[DFT-r2SCAN] VAgAu2 in P4/mmm: size of the spin moment per vanadium atom with spin-orbit interaction included = 2.02 μB
[r2SCAN+U] Ag3UCl2F6 in C2/m: size of the spin moment per uranium atom with spin-orbit interaction included = 0.82 μB, total spin magnetization with SOC = 0.94 μB per formula unit
[DFT-r2SCAN] Ba2PdTaO6 in Fm-3m: size of the spin moment per palladium atom with spin-orbit interaction included = 0.68 μB
[r2SCAN+U+rVV10] MnSn5Br12 in C2/m: size of the spin moment per manganese atom with spin-orbit interaction included = 4.57 μB, total spin magnetization with SOC = 5.00 μB per formula unit
[DFT-r2SCAN] TaMnB3 in Cmcm: size of the spin moment per manganese atom with spin-orbit interaction included = 2.24 μB
[DFT-r2SCAN] K4CuPu3O12 in Im-3m: size of the spin moment per copper atom with spin-orbit interaction included = 0.18 μB, total spin magnetization with SOC = 3.18 μB per formula unit
[DFT-r2SCAN] Li4PtCrO6 in C2: size of the spin moment per chromium atom with spin-orbit interaction included = 1.75 μB, total spin magnetization with SOC = 2.01 μB per formula unit
[r2SCAN+U] Ba2PaWO6 in Fm-3m: size of the spin moment per tungsten atom with spin-orbit interaction included = 1.38 μB
[r2SCAN+rVV10] Ta2MoSe4S2 in P3m1: size of the spin moment per tantalum atom with spin-orbit interaction included = 0.32 μB, total spin magnetization with SOC = 1.33 μB per formula unit
[r2SCAN+U+rVV10] CoMoTeO6 in P21212: size of the spin moment per cobalt atom with spin-orbit interaction included = 2.61 μB
[r2SCAN+rVV10] Pu2Br8F in C2/m: size of the spin moment per plutonium atom with spin-orbit interaction included = 3.45 μB, total spin magnetization with SOC = 6.75 μB per formula unit
[r2SCAN+rVV10] Ba3PuTe4 in Cmmm: size of the spin moment per plutonium atom with spin-orbit interaction included = 5.25 μB, total spin magnetization with SOC = 5.64 μB per formula unit